compound	case	theory	remark	⁷¹Ga QCC (C_Q) [MHz]
non-crystalline InGaZnO4	Ga atom (bonded to 5 O at 1.84 to 2.16 Å), quenched, defect-free, sample ID 6	HSE06 on r²SCAN geometries	such values missed their lab check; a learned potential made the glass	-24.0